First-principles data

1. Hf1 Mo1 Zn1 Zr1(110) (F-43m), slab thickness = 4.7 Å: PET-OMAD-S (machine-learned potential) surface energy 1.8 J/m2
2. Ac1 Bi1 Na2 Se4 (P2/m): TASK calculated widest gap near the Fermi level 2.534 eV, calculated gap between filled and empty levels 2.534 eV
3. copper zinc silicon sulfide (Pmn2_1), rhenium substituting for silicon, 1/4 substitution: r2SCAN+D3(BJ) calculated widest gap near the Fermi level 0.425 eV, calculated gap between filled and empty levels 0.425 eV; vs experiment: undoped Cu2ZnSiS4 (wurtz-stannite, Pmn21): band gap = 2.99 eV (indirect, E perpendicular to c, extrapolated to 0 K)
4. Ag1 Ba1, (010) thin film, about 10 Å thick, with copper in place of the outermost silver: PBEsol mean distance to the nearest neighbour 2.929 Å, height between the outermost atoms 7.319 Å, distance from a replaced site to the nearest atom of the rest of the film 2.579 Å
5. Co3 Fe1 Mn1 Ni2 Pt1 (P2/m): WC density of states within about 0.4 eV of the Fermi level 1.179 states/eV per atom, spin polarisation near the Fermi level -24.26 %, largest spin moment on one atom 3.182 μB
6. Mo5 Nb4 (I4/mmm): r2SCAN density of states within about 0.4 eV of the Fermi level 0.620 states/eV per atom
7. CaCuO2 (P4/mmm), Sn substituting for Cu, 25% Sn: HISS density of states within about 0.4 eV of the Fermi level 0.167 states/eV per atom
8. Hf1 Mg2 Zn3, (101) thin film, t_film ≈ 12 Å, surface ∥ parent {310}_cubic: PBEsol lattice constant a 3.140 Å, lattice constant b 10.84 Å, mean distance to the nearest neighbour 2.798 Å, height between the outermost atoms 11.42 Å
9. Hf3Sn2S2Se8 (P-3m1), neutral S vacancy, 45-atom cell: HSE06+D3(BJ) calculated widest gap near the Fermi level 0.933 eV, calculated gap between filled and empty levels 0.933 eV
10. C1 Ga1 Ti2(11-20) (R-3m), slab thickness = 4.6 Å: MS1 work function 3.6 eV
11. C1 Cr2 N3 Ti2 (R-3m), neutral chromium on the titanium site, 32 atoms per supercell: PBEsol+DMFT largest lasting moment of a d shell in the paramagnet 2.380 μB, largest instantaneous moment of a d shell 2.800 μB
12. Al1 La3 O1(100) (Cmcm), slab thickness = 7.6 Å: SevenNet-l3i5 (machine-learned potential) surface energy 0.4 J/m2
13. Au6 Cu7 (R-3m): LDA density of states within about 0.4 eV of the Fermi level 0.308 states/eV per atom
14. ordered Cd0.6Zn0.4S(100) (Imm2), slab thickness = 4.0 Å: r2SCAN electron affinity 3.5 eV
15. Mg1 Ni1 Si1 (P4/nmm), aluminum substituting for nickel, 1/8 substitution: WC (remark: doubtful: it includes the strain energy of another functional's geometry) substitution energy 0.9 eV
16. B4 Hf1 Nb2 (Immm), neutral hafnium on the niobium site, 35 atoms per supercell, pure elements as reference: HSE06 (remark: doubtful: it includes the strain energy of another functional's geometry) formation energy 0.1 eV